Calculated properties

Within TASK on r²SCAN+rVV10 geometries, a shorted thin-film capacitor of wurtzite-structured Al<sub>0.67</sub>Sc<sub>0.33</sub>N(0001) with Ti-terminated TiN(111) as top and bottom electrodes (8 cation planes thick, ordered alloy with zigzag chains of the rarer cation, rock-salt TiN strained to fit the film, abrupt single-domain model) (remark: the same calculation in r2SCAN+rVV10 missed its lab check; the electrode is strained by up to 5.6%; includes any change in the interface's bonding) is found to have a ΔΦ<sub>B</sub> for electrons (P away from electrode − P toward electrode) of -1.12 eV.
Within TASK on r²SCAN+rVV10 geometries, a slab of hexagonal wurtzite Al<sub>0.75</sub>Sc<sub>0.25</sub>N(0001) in contact on both sides with the (0001) surface of short-circuited zirconium electrodes (8 cation planes thick, ordered alloy with zigzag chains of the rarer cation, hcp Zr strained to fit the film, single domain) (remark: the same calculation in r2SCAN+rVV10 missed its lab check; an interface reacted; includes any change in the interface's bonding) is found to have a ΔΦ<sub>B</sub> for electrons (P away from electrode − P toward electrode) of -1.06 eV.
a metal-ferroelectric-metal stack of (111)-oriented Pca2_1 HfO<sub>2</sub> and V-terminated VN(111) at zero bias (6 cation planes thick, rock-salt VN strained to fit the film, abrupt single-domain model, polarization counted from cubic fluorite) was studied in r²SCAN+rVV10 (remark: this method missed its lab check; the electrode is strained by up to 7.3%; an electrode reconstructed; includes any change in the interface's bonding), where its ΔΦ<sub>B</sub> for electrons (P away from electrode − P toward electrode) equals -0.16 eV, its Δφ<sub>Bn</sub> on switching P from pointing toward the electrode to pointing away from it, scaled to the thick-film limit equals -0.15 eV and its effective screening length of the electrodes equals -0.021 Å.
an orthorhombic (Pca2_1) Hf<sub>0.5</sub>Zr<sub>0.5</sub>O<sub>2</sub>(111) ferroelectric capacitor with Ru(0001) electrodes at zero bias (6 cation planes thick, ordered alloy, hcp Ru strained to fit the film, abrupt single-domain model, polarization counted from cubic fluorite, with Nb in place of all the outermost cations and 1/2 O added for each outermost cation at its top interface, at the bottom electrode) was studied in TASK on r²SCAN+rVV10 geometries (remark: the same calculation in r2SCAN+rVV10 missed its lab check; includes any change in the interface's bonding), where its ΔΦ<sub>B</sub> for electrons (P away from electrode − P toward electrode) equals -0.10 eV.
an orthorhombic (Pca2_1) ZrO<sub>2</sub>(001) ferroelectric capacitor with W(110) electrodes at zero bias (6 cation planes thick, bcc W strained to fit the film, abrupt single-domain model, polarization counted from cubic fluorite) was studied in PBEsol on r²SCAN+rVV10 geometries (remark: the same calculation in r2SCAN+rVV10 missed its lab check; the film is so thin that its interfaces distort its middle; includes any change in the interface's bonding), where its ΔΦ<sub>B</sub> for electrons (P away from electrode − P toward electrode) equals -0.14 eV.
a shorted capacitor of tetragonal (P4mm) KNbO3 (001) between Al(001) electrodes (16 cation planes thick, ending in NbO2 below and KO above, fcc Al strained to fit the film, abrupt single-domain model, at the top electrode) was studied in RPBE on r²SCAN+rVV10 geometries (remark: the same calculation in r2SCAN+rVV10 missed its lab check; an electrode reconstructed; sensitive to the k-mesh; carriers spilled into the film in r2SCAN+rVV10, so barriers and fields reflect a pinned band edge, not the interface; includes any change in the interface's bonding), where its ΔΦ<sub>B</sub> for electrons (P away from electrode − P toward electrode) equals 0.28 eV.
a shorted capacitor of polar (Pca21) Hf0.5Zr0.5O2 (001) between W(110) electrodes (8 cation planes thick, ordered alloy, bcc W strained to fit the film, abrupt single-domain model, polarization counted from cubic fluorite, with 1/2 F added for each outermost cation at its top interface, at the top electrode) was studied in RPBE on r²SCAN+rVV10 geometries (remark: the same calculation in r2SCAN+rVV10 missed its lab check; includes any change in the interface's bonding), where its ΔΦ<sub>B</sub> for electrons (P away from electrode − P toward electrode) equals -0.48 eV.
Within PBEsol with a finer k-mesh on r²SCAN+rVV10 geometries, an orthorhombic (Pca2_1) HfO<sub>2</sub>(001) ferroelectric capacitor with Rh(111) electrodes at zero bias (8 cation planes thick, fcc Rh strained to fit the film, abrupt single-domain model, polarization counted from cubic fluorite) (remark: the same calculation in r2SCAN+rVV10 missed its lab check; the electrode is strained by up to 5.8%; includes any change in the interface's bonding) is found to have a ΔΦ<sub>B</sub> for electrons (P away from electrode − P toward electrode) of -0.38 eV.
a shorted capacitor of tetragonal (P4mm) PbTiO3 (001) between Pt(001) electrodes (17 cation planes thick, ending in TiO2, fcc Pt strained to fit the film, abrupt single-domain model, with Sn in place of all the outermost cations at its top interface, at the top electrode) was studied in LDA on r²SCAN+rVV10 geometries (remark: the same calculation in r2SCAN+rVV10 missed its lab check; carriers spilled into the film in r2SCAN+rVV10, so barriers and fields reflect a pinned band edge, not the interface; includes any change in the interface's bonding), where its ΔΦ<sub>B</sub> for electrons (P away from electrode − P toward electrode) equals -1.46 eV.
polar o-phase (Pca21) Hf<sub>0.5</sub>Zr<sub>0.5</sub>O<sub>2</sub>(001) with RuAl(110) top and bottom contacts shorted together (8 cation planes thick, ordered alloy, CsCl-type RuAl strained to fit the film, abrupt single-domain model, polarization counted from cubic fluorite) was studied in PBEsol with a finer k-mesh on r²SCAN+rVV10 geometries (remark: the same calculation in r2SCAN+rVV10 missed its lab check; includes any change in the interface's bonding), where its ΔΦ<sub>B</sub> for electrons (P away from electrode − P toward electrode) equals 0.12 eV.
Within spin-polarized r²SCAN+rVV10 on geometries relaxed without spin, a shorted thin-film capacitor of wurtzite-structured GaN(0001) with O-terminated RuO<sub>2</sub>(101) as top and bottom electrodes (8 cation planes thick, rutile RuO2 strained to fit the film, single domain) (remark: the same calculation in r2SCAN+rVV10 missed its lab check; the electrode is strained by up to 5.2%; an electrode reconstructed; an interface reacted; includes any change in the interface's bonding) is found to have a ΔΦ<sub>B</sub> for electrons (P away from electrode − P toward electrode) of 0.82 eV.
Within RPBE on r²SCAN+rVV10 geometries, a shorted capacitor of tetragonal (P4mm) PbTiO3 (001) between Ir-ended IrAl(001) electrodes (16 cation planes thick, ending in TiO2 below and PbO above, CsCl-type IrAl strained to fit the film, abrupt single-domain model, at the bottom electrode) (remark: the same calculation in r2SCAN+rVV10 missed its lab check; the electrode is strained by up to 8.3%; carriers spilled into the film in r2SCAN+rVV10, so barriers and fields reflect a pinned band edge, not the interface; includes any change in the interface's bonding) is found to have a ΔΦ<sub>B</sub> for electrons (P away from electrode − P toward electrode) of 0.89 eV.
Within r²SCAN+rVV10, a shorted capacitor of wurtzite Al0.67Sc0.33N (0001) between Pt(111) electrodes (8 cation planes thick, ordered alloy with zigzag chains of the rarer cation, fcc Pt strained to fit the film, abrupt single-domain model, with 1/3 N removed for each outermost cation at its top interface, at the top electrode) (remark: this method missed its lab check; includes any change in the interface's bonding) is found to have a ΔΦ<sub>B</sub> for electrons (P away from electrode − P toward electrode) of 1.31 eV, a Δφ<sub>Bn</sub> on switching P from pointing toward the electrode to pointing away from it, scaled to the thick-film limit of 1.36 eV and an effective screening length of the electrodes of 0.057 Å.
Within PBEsol with a finer k-mesh on r²SCAN+rVV10 geometries, a parallel-plate capacitor of wurtzite-type AlN(0001) with both Al(001) plates grounded (8 cation planes thick, fcc Al strained to fit the film, abrupt single-domain model) (remark: the same calculation in r2SCAN+rVV10 missed its lab check; an electrode reconstructed; includes any change in the interface's bonding) is found to have a ΔΦ<sub>B</sub> for electrons (P away from electrode − P toward electrode) of -0.02 eV.
Within TASK on r²SCAN+rVV10 geometries, a shorted capacitor of tetragonal (P4mm) BaTiO3 (001) between RuO2-ended SrRuO3(001) electrodes (17 cation planes thick, ending in BaO, at -3% biaxial strain, cubic perovskite SrRuO3 strained to fit the film, abrupt single-domain model) (remark: the same calculation in r2SCAN+rVV10 missed its lab check; sensitive to the k-mesh; sensitive to spin; carriers spilled into the film in r2SCAN+rVV10, so barriers and fields reflect a pinned band edge, not the interface; includes any change in the interface's bonding) is found to have a ΔΦ<sub>B</sub> for electrons (P away from electrode − P toward electrode) of 1.58 eV.
Within LDA on r²SCAN+rVV10 geometries, a parallel-plate capacitor of wurtzite-type AlN(0001) with both Mo(110) plates grounded (10 cation planes thick, bcc Mo strained to fit the film, abrupt single-domain model) (remark: the same calculation in r2SCAN+rVV10 missed its lab check; includes any change in the interface's bonding) is found to have a ΔΦ<sub>B</sub> for electrons (P away from electrode − P toward electrode) of -0.59 eV.
Within RPBE on r²SCAN+rVV10 geometries, a shorted thin-film capacitor of wurtzite-structured AlN(0001) with Al-terminated CoAl(001) as top and bottom electrodes (8 cation planes thick, CsCl-type CoAl strained to fit the film, abrupt single-domain model) (remark: the same calculation in r2SCAN+rVV10 missed its lab check; includes any change in the interface's bonding) is found to have a ΔΦ<sub>B</sub> for electrons (P away from electrode − P toward electrode) of -1.07 eV.
a shorted thin-film capacitor of wurtzite-structured AlN(0001) with C-terminated TiC(111) as top and bottom electrodes (8 cation planes thick, rock-salt TiC strained to fit the film, abrupt single-domain model) was studied in RPBE on r²SCAN+rVV10 geometries (remark: the same calculation in r2SCAN+rVV10 missed its lab check; includes any change in the interface's bonding), where its ΔΦ<sub>B</sub> for electrons (P away from electrode − P toward electrode) equals -2.48 eV.
Within PBEsol on r²SCAN+rVV10 geometries, a slab of hexagonal wurtzite GaN(0001) in contact on both sides with the (0001) surface of short-circuited rhenium electrodes (8 cation planes thick, hcp Re strained to fit the film, abrupt single-domain model) (remark: the same calculation in r2SCAN+rVV10 missed its lab check; a band edge may be pinned at the Fermi level; includes any change in the interface's bonding) is found to have a ΔΦ<sub>B</sub> for electrons (P away from electrode − P toward electrode) of -0.87 eV.
Within PBEsol on r²SCAN+rVV10 geometries, a tetragonal PbTiO<sub>3</sub>(001) thin film (space group P4mm) with iridium (001) top and bottom electrodes shorted together (17 cation planes thick, ending in PbO, fcc Ir strained to fit the film, abrupt single-domain model) (remark: the same calculation in r2SCAN+rVV10 missed its lab check; includes any change in the interface's bonding) is found to have a ΔΦ<sub>B</sub> for electrons (P away from electrode − P toward electrode) of -0.17 eV.
Within PBEsol with a finer k-mesh on r²SCAN+rVV10 geometries, a parallel-plate capacitor of wurtzite-type Al<sub>0.75</sub>Sc<sub>0.25</sub>N(0001) with both Cu(111) plates grounded (8 cation planes thick, ordered alloy with zigzag chains of the rarer cation, fcc Cu strained to fit the film, abrupt single-domain model) (remark: the same calculation in r2SCAN+rVV10 missed its lab check; includes any change in the interface's bonding) is found to have a ΔΦ<sub>B</sub> for electrons (P away from electrode − P toward electrode) of -0.06 eV.
a shorted capacitor of wurtzite Al0.67Sc0.33N (0001) between Al(111) electrodes (8 cation planes thick, ordered alloy with zigzag chains of the rarer cation, fcc Al strained to fit the film, abrupt single-domain model) was studied in PBEsol on r²SCAN+rVV10 geometries (remark: the same calculation in r2SCAN+rVV10 missed its lab check; an electrode reconstructed; includes any change in the interface's bonding), where its ΔΦ<sub>B</sub> for electrons (P away from electrode − P toward electrode) equals -0.13 eV.
Within LDA on r²SCAN+rVV10 geometries, a shorted capacitor of tetragonal (P4mm) BaTiO3 (001) between Fe(001) electrodes (17 cation planes thick, ending in BaO, bcc Fe strained to fit the film, abrupt single-domain model) (remark: the same calculation in r2SCAN+rVV10 missed its lab check; sensitive to the k-mesh; carriers spilled into the film in r2SCAN+rVV10, so barriers and fields reflect a pinned band edge, not the interface; includes any change in the interface's bonding) is found to have a ΔΦ<sub>B</sub> for electrons (P away from electrode − P toward electrode) of 0.01 eV.
Within RPBE on r²SCAN+rVV10 geometries, a shorted capacitor of polar (Pca21) Hf0.5Zr0.5O2 (001) between Ti-ended TiN(111) electrodes (8 cation planes thick, ordered alloy, rock-salt TiN strained to fit the film, abrupt single-domain model, polarization counted from cubic fluorite, with 1/6 O added for each outermost cation at its top interface, at the bottom electrode) (remark: the same calculation in r2SCAN+rVV10 missed its lab check; sensitive to spin; includes any change in the interface's bonding) is found to have a ΔΦ<sub>B</sub> for electrons (P away from electrode − P toward electrode) of 0.30 eV.
a shorted capacitor of polar (Pca21) Hf0.5Zr0.5O2 (001) between Ti-ended TiC(111) electrodes (8 cation planes thick, ordered alloy, rock-salt TiC strained to fit the film, abrupt single-domain model, polarization counted from cubic fluorite) was studied in LDA on r²SCAN+rVV10 geometries (remark: the same calculation in r2SCAN+rVV10 missed its lab check; includes any change in the interface's bonding), where its ΔΦ<sub>B</sub> for electrons (P away from electrode − P toward electrode) equals 0.18 eV.
a tetragonal P4mm BaTiO<sub>3</sub>(001) slab between two TiN(001) contacts held at the same potential (16 cation planes thick, ending in TiO2 below and BaO above, rock-salt TiN strained to fit the film, abrupt single-domain model, at the bottom electrode) was studied in r²SCAN+rVV10 (remark: this method missed its lab check; the electrode is strained by up to 6.1%; carriers spilled into the film in r2SCAN+rVV10, so barriers and fields reflect a pinned band edge, not the interface; rough, as the potential in the film isn't linear; includes any change in the interface's bonding), where its ΔΦ<sub>B</sub> for electrons (P away from electrode − P toward electrode) equals 0.05 eV, its Δφ<sub>Bn</sub> on switching P from pointing toward the electrode to pointing away from it, scaled to the thick-film limit equals 0.05 eV and its effective screening length of the electrodes equals 0.007 Å.
a shorted capacitor of polar (Pca21) HfO2 (111) between W-ended WN(0001) electrodes (6 cation planes thick, NiAs-type WN strained to fit the film, abrupt single-domain model, polarization counted from cubic fluorite) was studied in spin-polarized r²SCAN+rVV10 on geometries relaxed without spin (remark: the same calculation in r2SCAN+rVV10 missed its lab check; the electrode is strained by up to 5.0%; includes any change in the interface's bonding), where its ΔΦ<sub>B</sub> for electrons (P away from electrode − P toward electrode) equals -0.73 eV.
Within TASK on r²SCAN+rVV10 geometries, a short-circuited SrIrO<sub>3</sub>/PbTiO<sub>3</sub>/SrIrO<sub>3</sub> (001) capacitor with a tetragonal P4mm film and SrO-terminated electrodes (17 cation planes thick, ending in TiO2, cubic perovskite SrIrO3 strained to fit the film, abrupt single-domain model) (remark: the same calculation in r2SCAN+rVV10 missed its lab check; carriers spilled into the film in r2SCAN+rVV10, so barriers and fields reflect a pinned band edge, not the interface; includes any change in the interface's bonding) is found to have a ΔΦ<sub>B</sub> for electrons (P away from electrode − P toward electrode) of 1.66 eV.
Within PBEsol with a finer k-mesh on r²SCAN+rVV10 geometries, a short-circuited SrRuO<sub>3</sub>/PbTiO<sub>3</sub>/SrRuO<sub>3</sub> (001) capacitor with a tetragonal P4mm film and RuO<sub>2</sub>-terminated electrodes (21 cation planes thick, ending in PbO, cubic perovskite SrRuO3 strained to fit the film, abrupt single-domain model) (remark: the same calculation in r2SCAN+rVV10 missed its lab check; carriers spilled into the film in r2SCAN+rVV10, so barriers and fields reflect a pinned band edge, not the interface; includes any change in the interface's bonding) is found to have a ΔΦ<sub>B</sub> for electrons (P away from electrode − P toward electrode) of 1.15 eV.
Within PBEsol with a finer k-mesh on r²SCAN+rVV10 geometries, a shorted capacitor of polar (Pca21) Hf0.5Zr0.5O2 (001) between Mo(110) electrodes (8 cation planes thick, ordered alloy, bcc Mo strained to fit the film, abrupt single-domain model, polarization counted from cubic fluorite, with 1/2 F added for each outermost cation at its top interface, at the bottom electrode) (remark: the same calculation in r2SCAN+rVV10 missed its lab check; includes any change in the interface's bonding) is found to have a ΔΦ<sub>B</sub> for electrons (P away from electrode − P toward electrode) of 0.13 eV.
Within TASK on r²SCAN+rVV10 geometries, a polar Pca2_1 HfO<sub>2</sub>(001) slab between the B faces of two TiB<sub>2</sub>(0001) electrodes shorted together (8 cation planes thick, AlB2-type TiB2 strained to fit the film, abrupt single-domain model, polarization counted from cubic fluorite) (remark: the same calculation in r2SCAN+rVV10 missed its lab check; includes any change in the interface's bonding) is found to have a ΔΦ<sub>B</sub> for electrons (P away from electrode − P toward electrode) of -0.59 eV.
a shorted capacitor of tetragonal (P4mm) BaTiO3 (001) between Pt(001) electrodes (25 cation planes thick, ending in TiO2, fcc Pt strained to fit the film, abrupt single-domain model) was studied in TASK on r²SCAN+rVV10 geometries (remark: the same calculation in r2SCAN+rVV10 missed its lab check; carriers spilled into the film in r2SCAN+rVV10, so barriers and fields reflect a pinned band edge, not the interface; includes any change in the interface's bonding), where its ΔΦ<sub>B</sub> for electrons (P away from electrode − P toward electrode) equals 0.74 eV.